{"compound": "LaLu2TaO7", "space_group": "#63", "system": "+0.75% biaxial strain in the (001) plane", "method": "DFT-HSE06", "calculated smallest direct gap [eV]": 5.312, "median energy of the optical transitions [eV]": 10.48}
{"compound": "Fe4CoGa5", "space_group": "#123", "method": "DFT-PBEsol", "calculated band gap [eV]": 0.0}